Formula & Symmetry & Theory & Result \\
\hline
In3Ga2P2Sb3 & R3m & MACE-MPA-0+D3(BJ) (machine-learned potential) & elastic modulus C$_{44}$ 14.82 GPa; VRH Poisson's ratio 0.343; empirically predicted hardness H$_{V}$ 2.715 GPa; longitudinal acoustic velocity (polycrystalline average) 3.776 km s⁻¹; polycrystalline shear wave velocity 1.844 km s⁻¹; Debye temperature Θ$_{D}$ from the average sound velocity 201.6 K \\
HfGeN2O & I4mm & MACE-MPA-0 (machine-learned potential) & elastic modulus C$_{44}$ 26.68 GPa; VRH Poisson's ratio 0.365 \\
Mg4HgSeTe4 & I-4 & MACE-MPA-0 (machine-learned potential) & elastic modulus C$_{44}$ 19.06 GPa; VRH Poisson's ratio 0.327; longitudinal acoustic velocity (polycrystalline average) 3.493 km s⁻¹; polycrystalline shear wave velocity 1.769 km s⁻¹; Debye temperature Θ$_{D}$ from the average sound velocity 183.4 K \\
C5 Pb1 Si4 & R3m & PET-OMat-S+D3(BJ) (machine-learned potential) & elastic modulus C$_{44}$ 107.0 GPa; VRH Poisson's ratio 0.198; longitudinal acoustic velocity (polycrystalline average) 8.139 km s⁻¹; polycrystalline shear wave velocity 4.997 km s⁻¹; Debye temperature Θ$_{D}$ from the average sound velocity 724.3 K \\
Hg2 S1 Te6 Zn5 & R3m & PET-OMat-S (machine-learned potential) & elastic modulus C$_{44}$ 15.95 GPa; VRH Poisson's ratio 0.314; longitudinal acoustic velocity (polycrystalline average) 3.234 km s⁻¹; polycrystalline shear wave velocity 1.686 km s⁻¹; Debye temperature Θ$_{D}$ from the average sound velocity 180.4 K \\
NaBiZr$_{2}$O$_{6}$ (sodium bismuth zirconium oxide) & R3 & SevenNet-0 (machine-learned potential) & elastic modulus C$_{44}$ 52.24 GPa; VRH Poisson's ratio 0.268; longitudinal acoustic velocity (polycrystalline average) 5.311 km s⁻¹; polycrystalline shear wave velocity 2.990 km s⁻¹; Debye temperature Θ$_{D}$ from the average sound velocity 409.4 K \\
B1 Ga1 Li2 Te4 & I$\bar{4}$ & MACE-MPA-0 (machine-learned potential) & elastic modulus C$_{44}$ 17.73 GPa; VRH Poisson's ratio 0.313; longitudinal acoustic velocity (polycrystalline average) 3.144 km s⁻¹; polycrystalline shear wave velocity 1.641 km s⁻¹; Debye temperature Θ$_{D}$ from the average sound velocity 181.6 K \\
Lu1 N1 Ni1 Si1 & P4/nmm & PET-OMAD-S (machine-learned potential) & elastic modulus C$_{44}$ 71.78 GPa; VRH Poisson's ratio 0.317; longitudinal acoustic velocity (polycrystalline average) 5.063 km s⁻¹; polycrystalline shear wave velocity 2.619 km s⁻¹; Debye temperature Θ$_{D}$ from the average sound velocity 373.0 K \\